Calculated properties

| Crystal | Symmetry | Case | Method | Remark | Result |
|---|---|---|---|---|---|
| V_O in amorphous In-Ga-Zn-O (In:Ga:Zn = 3:2:1 at. ratio) | - | averaged over samples | HSE06 + transition-state theory with r²SCAN prefactors | a learned potential made the glass; not checked against measurements | log10 diffusion coefficient (cm²/s) of the defect with charge +2 at T = 100 °C -19.8 |
| amorphous indium-gallium oxide (2:1 In:Ga) | - | O atom (bonded to 3 In and 1 Ga; 3.13 Å from the defect) at an O vacancy holding one H (charge +1; as H on metal; the missing O was bonded to 2 In and 1 Ga; nearest metals Ga at 1.9 Å, In at 2.3 Å, In at 2.6 Å, In at 3.2 Å and In at 3.4 Å) | LAK on r²SCAN geometries | such values missed their lab check; a learned potential made the glass | nuclear quadrupole coupling constant C_Q of ¹⁷O 2.88 MHz |
| h-BN | P6₃/mmc | complex formed by N on the B site and B on the N site, at the measured lattice, charge +1, spin 1/2, about Cs symmetry, nucleus: N with 3 B at 1.41 to 1.46 Å, 2.92 Å from the atom with the most spin | HSE | - | l = 1 component of the spin population in the atom's PAW sphere 0.043 electrons |
| AlN | - | complex formed by interstitial N and a substitutional Zr impurity at the Al site, charge +1, spin 1/2, about C1 symmetry, nucleus: Al with 4 N at 1.85 to 1.87 Å, 2.7 Å from the atom with the most spin | r²SCAN on HSE06 geometries | - | ²⁷Al quadrupolar coupling constant 8.24 MHz; spin density integrated over the atom's Voronoi cell 0.026 electrons |
| β-Si₃N₄(0001) surface terminated with 6.0 F and 6.0 NH per nm² | - | ligand transfer F* + HBr → Br* + HF, which hands Br to a top Si atom (originally bonded to 3 N and 1 F), 1.50 nm² supercell | transition-state theory on RPBE//r²SCAN+rVV10 | r2SCAN+rVV10 missed its lab check on barriers | log10 of the gas-surface reaction rate per open site in s⁻¹ at 1 Torr and 150 °C, gas phase as the initial state -25.3; log10 of the gas-surface reaction rate per open site in s⁻¹ at 1 Torr and 250 °C, gas phase as the initial state -20.0; log10 of the gas-surface reaction rate per open site in s⁻¹ at 1 Torr and 350 °C, gas phase as the initial state -16.4 |
| 4H-SiC | P6₃mc | complex formed by the Si vacancy and a substitutional Mg impurity at the Si site, both defects at cubic (k) sites of the Si sublattice, net magnetic moment 1 μB when the charge is +1 and 0 μB when it is 0 | DD-r²SCAN | the spin is unsure; may be a broken-symmetry spin state; the same atoms are lower as another defect | ε(+1/0) − Ev 0.49 eV; donor ionization energy (+1/0) 3.01 eV |
| Cu | Fm-3m | cleavage through a sheet of interstitial F in the (100) plane, 3.92 F per nm² or 1 per 4 primitive cells of the plane, neutral cell, cut between atomic planes 1.79 Å apart | RPBE on rescaled r²SCAN geometries | not checked against measurements | relaxed ΔW_sep per F atom (bulk-to-surface E_seg, negative if embrittling) -3.07 eV; relative change in relaxed work of separation with respect to the pure crystal -73.1 %; relaxed cleavage energy (sum over both faces) 0.668 J m⁻² |
| MgO | - | substitutional Fe impurity at the Mg site, charge 0, spin 2, about C2h symmetry, nucleus: Fe with 6 O at 2.12 to 2.15 Å, part of the defect and with the most spin | DD-PBE0 on HSE06 geometries | transition-metal guests' couplings missed their lab check; the orbital term is left out, and may be large | isotropic ⁵⁷Fe hyperfine coupling constant A_iso -22.1 MHz; ⁵⁷Fe dipolar hyperfine parameter A_dip (A∥ = A_iso + 2A_dip) 5.83 MHz |
| gaseous ZnEt2(NCMe) | - | name: (acetonitrile)diethylzinc | binary-encounter-Bethe (BEB) theory on G0W0 levels//ωB97X-D3(BJ) | this method missed its lab check | maximum of the total ionization cross section σ_ion(E) for electron collisions 22.5 Å² |
| amorphous indium-zinc oxide (1:2 In:Zn) | - | Zn atom (bonded to 5 O at 2.00 to 2.23 Å), defect-free quenched configuration #4 | LAK on r²SCAN geometries | such values missed their lab check; a learned potential made the glass | zinc-67 quadrupolar coupling C_Q 11.5 MHz |
| amorphous gallium-zinc oxide (2:1 Ga:Zn) | - | Ga atom (bonded to 5 O at 1.88 to 2.01 Å), defect-free quenched configuration #4 | r²SCAN with semicore states | such values missed their lab check; a learned potential made the glass | gallium-71 quadrupolar coupling C_Q 16.4 MHz |
| amorphous InGaZnO₄ | - | In atom (with a share of the trapped electrons; neighbours O at 2.10, 2.17, 2.21 and 2.33 Å; H at 1.93 Å; nearest metal In at 2.98 Å; 1.68 Å from the defect) at an O vacancy holding one H (charge -1; as H on metal; the missing O was bonded to 3 In; nearest metals In at 1.7 Å, In at 1.8 Å, In at 2.2 Å, Zn at 3.1 Å and In at 3.2 Å) | r²SCAN | such values missed their lab check, which had only other elements; a learned potential made the glass; it may ionize in a larger cell; metals trap two of the electrons, and in HSE06 such forms are almost never as stable as charge +1; the sign means little, as η is near 1 | C_Q(¹¹⁵In) 218 MHz; quadrupole asymmetry parameter η 0.85 |
| clean GaAs(110) surface | - | reaction PH3(g) → PH2* + H* (dissociative adsorption; PH2 goes to the In atom and H to the As atom) at two bonded surface atoms (bare In and bare As), 1.35 nm² supercell | transition-state theory on RPBE//r²SCAN+rVV10 | r2SCAN+rVV10 missed its lab check on barriers | common logarithm of the barrier-crossing frequency per free site, in s⁻¹, from the gas at 1 Torr and 400 °C -6.9; common logarithm of the barrier-crossing frequency per free site, in s⁻¹, from the gas at 1 Torr and 550 °C -5.1; common logarithm of the barrier-crossing frequency per free site, in s⁻¹, from the gas at 1 Torr and 700 °C -3.8 |
| HfO2 | Pca21 | Al on Hf's site next to interstitial H, charge 0, C1 symmetry, local vibrational mode: the highest of 2, mainly a stretch of O-H | PBEsol at r²SCAN's lattice | rough, as the stretch pulls hard on its neighbours | harmonic wavenumber ν̃ 3205 1/cm |
| amorphous gallium-zinc oxide (5:1 Ga:Zn) | - | O atom (bonded to 3 Ga; 1.84 Å from the defect) at an O vacancy with two H 2.7 and 4.2 Å away (charge +2; as one H on metal and a hydroxyl; the missing O was bonded to 3 Ga; the metals nearest to the vacant site are Ga at 2.0 Å, Ga at 2.1 Å, Ga at 2.4 Å, Ga at 2.8 Å and Ga at 3.4 Å) | LAK on r²SCAN geometries | such values missed their lab check; a learned potential made the glass | nuclear quadrupole coupling constant C_Q of ¹⁷O 4.36 MHz |
| the reaction Ni(tmeda)Cl* + Al(CH3)3Cl* → Ni(tmeda)(CH3)Cl* + Al(CH3)2Cl* on Al-terminated Ni2Al3(10-11) | - | tmeda: tetramethylethylenediamine | r²SCAN+rVV10//rev-vdW-DF2 | the same calculation in rev-vdW-DF2 missed its lab check | ΔE‡ from the separately adsorbed reactants 1.26 eV |
| θ-Al₂O₃ | C2/m | complex formed by the Al vacancy and a substitutional Hf impurity at the Al site, charge -1, spin 1/2, on the Al site with 4 O at a mean 1.77 Å and the Al site with 6 O at a mean 1.93 Å, about Cs symmetry, nucleus: Al with 6 O at 1.84 to 2.05 Å, 1.89 Å from the atom with the most spin, mean of 2 alike | HSE | the isotropic part lacks core polarization | ²⁷Al isotropic hyperfine coupling constant -24.4 MHz; axial part b of the aluminum-27 hyperfine interaction (A∥ = A_iso + 2b) 1.20 MHz |
| SiMe3(NMe2) adsorbed on fluorinated hexagonal La2O3(0001), with 15.0 F per nm² | - | adsorbed as the whole molecule, 0.83 per square nanometre | HSE06-D3//r²SCAN+rVV10 | not checked against measurements; one of several forms of this termination; the surface is metastable, as it has a lower form | ΔE_ads (negative means binding) -1.30 eV |
| TiSi₂ | Cmcm | freestanding 2.25-nm-thick (010)-oriented thin film, 16 atomic planes, both surfaces ending in Si 1.99 Å above the adjacent Ti plane as cut | PBEsol on rescaled r²SCAN geometries | - | electronic density of states at the Fermi energy, N(EF) 0.415 states/(eV atom) |
| zinc-blende Si₀.₅Ge₀.₅ | - | substitutional Fe impurity at the Si site, chemically ordered alloy, most stable configuration at every charge state | DD-r²SCAN | the spin is unsure; not checked against measurements | lowest eigenvalue of the elastic dipole tensor in charge state 0 (positive for lattice expansion) -3.8 eV; median of the three elastic dipole tensor eigenvalues for the defect with charge 0 (positive when the crystal tends to expand) 4.0 eV; highest principal component of the elastic dipole tensor, P_max (charge state 0, positive for expansion of the host) 4.0 eV |
| ordered Mg₀.₁₂₅Zn₀.₈₇₅Se | F4̄3m | substitutional H impurity at the Se site, ordered alloy, 16e Wyckoff site, Zn3Mg1 coordination, average bond length 2.47 Å, chemical potentials of the pure elements | r²SCAN with HSE06 band edges | not checked against measurements | defect formation energy at mid-gap 2.83 eV; favored charge state for the Fermi level at the gap center 1 e |
| gaseous CH2FCN | - | name: fluoroacetonitrile | binary-encounter-Bethe (BEB) theory on G0W0 levels//ωB97X-D3(BJ) | not checked against measurements | kiz (Maxwellian, Te = 2 eV) 3.8e-17 m³/s; kiz (Maxwellian, Te = 3 eV) 5.1e-16 m³/s; kiz (Maxwellian, Te = 5 eV) 4.9e-15 m³/s; kiz (Maxwellian, Te = 10 eV) 3.3e-14 m³/s |
| EtSH adsorbed on GaAs(100)-(2×2), ending in As dimers with one H each | - | adsorbed as the whole molecule, 0.78 per square nanometre | r²SCAN+rVV10 | - | net QTAIM charge of the adsorbate -0.01 e; vacuum-level change caused by the adsorbate -0.39 eV |
| Zn_1 on Pd(111) | - | - | transition-state theory on r²SCAN+rVV10 with PBEsol's prefactor | this method missed its lab check on barriers; the slab's magnetism may be an artefact | per-path rate constant for hopping in the lowest-barrier direction at 25 °C 1.4e+10 s⁻¹; per-path rate constant for hopping in the lowest-barrier direction at 100 °C 3.8e+10 s⁻¹ |